{"compound": "amorphous SiO2 with 4.1 OH per nm²", "system": "band of the symmetric C-H stretch of CH3 bonded to C (mixed with the antisymmetric C-H stretch of CH2 bonded to C and N; the higher in wavenumber of 2 such; one mode per cell) at the reacting site before the step (O)2Hf(NEtMe)2* + H2O → (O)2Hf(NEtMe)(OH)* + HNEtMe (earlier: Hf(NEtMe)4 binds at O-H and loses NEtMe as HNEtMe, then the grafted group loses NEtMe as HNEtMe to another O-H), 1.5 nm² cell", "method": "DFT-PBEsol", "remark": "not checked against measurements; one small patch, and a learned potential made the glass; rough, from few k-points", "IR intensity per cell summed over both in-plane directions [km/mol]": 8.7}